Simulation summary

GGA-PBE predicts that Co [I4/mmm] has a calculated band-gap energy of 0.00 eV. When Co (P63/mmc) is measured, the band gap is 0 eV (a metal, no gap).